First-principles data

## θ-Al2O3 (space group C2/m), (100) surface, 17.4 Å thick film
RPBE results
remark: doubtful: it includes the strain energy of another functional's geometry
γ_surf: 0.4 J/m^2
lab value: Al2O3 (phase not stated): mean surface energy 0.905 J/m² (polycrystal)

## orthorhombic ordered Ta0.5Nb0.5N (space group Imm2), (100) surface, 5.9 Å thick film
PET-MAD-S 1.6 (machine-learned potential) results
γ_surf: 3.3 J/m^2

## trigonal In2GaSbAs2 (space group P3m1), (11-20) surface, 4.4 Å thick film
LDA results
remark: doubtful: it includes the strain energy of another functional's geometry
γ_surf: 0.5 J/m^2

## hexagonal LaCl3 (space group P63/m), (0001) surface, 4.3 Å thick film
GGA-PBE results
remark: doubtful: it includes the strain energy of another functional's geometry
γ_surf: 0.1 J/m^2

## rock-salt TiN (space group Fm-3m), (110) surface, 7.4 Å film
GGA-PBEsol results
γ_surf: 3.1 J/m^2

## Cd3Zn3TeS2Se3 (space group P31m), (10-10) surface, 18.9 Å film
r²SCAN results
γ_surf: 0.3 J/m^2

## WMn2Sn (space group Fm-3m), (110) surface, 4.3 Å film
r²SCAN results
remark: doubtful: it includes the strain energy of another functional's geometry
γ_surf: 2.1 J/m^2

## FeCo2 (space group P-3m1), (0001) surface, 18.2 Å film
GGA-PBE results
remark: doubtful: it includes the strain energy of another functional's geometry
γ_surf: 2.5 J/m^2

## orthorhombic CoNi (space group Pmmn), (001) surface, 12.8 Å thick film
MEAM (force field) results
γ_surf: 2.4 J/m^2

## orthorhombic BaZnF4 (space group Cmc21), (110) surface, 4.0 Å thick film
PET-MAD-S 1.6 (machine-learned potential) results
γ_surf: 0.6 J/m^2

## As3P (space group R-3m), (10-11) surface, 10.8 Å film
GGA-PBEsol results
γ_surf: 0.3 J/m^2

## hcp Ru (space group P63/mmc), (0001) surface, 4.2 Å thick film
PET-MAD-S 1.6 (machine-learned potential) results
γ_surf: 2.7 J/m^2